Calculated properties

freestanding HfO2 membrane with (011) faces and 8 cation layers, derived from the monoclinic P21/c polymorph, pristine surfaces, ε_biaxial = -1.5% by r2SCAN+rVV10 (remark: not checked against measurements) -> surface energy γ (mean of both faces, relative to the equally strained crystal) 2.02 J m⁻², total energy referenced to the zero-strain bulk monoclinic phase (space group P21/c) 588.2 meV per cation, relative energy of the identically strained bulk counterpart (unstrained monoclinic P21/c bulk taken as zero) 17.0 meV per cation, unsigned vacuum potential jump ΔV_vac between opposite faces 0.00 eV
freestanding ZrO2 membrane with (110) faces and 12 cation layers, derived from the monoclinic P21/c polymorph, bare surfaces by r2SCAN+rVV10 (remark: not checked against measurements) -> surface energy γ (mean of both faces) 1.72 J m⁻², excess energy over the monoclinic bulk crystal (space group P21/c) 344.0 meV per cation, unsigned vacuum potential jump ΔV_vac between opposite faces 0.00 eV
a free-standing (112) film of 10 cation layers cut from tetragonal (P42/nmc) Hf0.5Zr0.5O2, indexed on a 3.6 × 3.6 × 5.2 Å cell, Hf and Zr in alternate planes, bare by r2SCAN on r2SCAN+rVV10 geometries (remark: not checked against measurements; it may have no barrier to the lower form; only metastable) -> surface energy γ (mean of both faces) 1.66 J m⁻², excess energy over the monoclinic bulk crystal (space group P21/c) 494.8 meV per cation, unsigned vacuum potential jump ΔV_vac between opposite faces 0.00 eV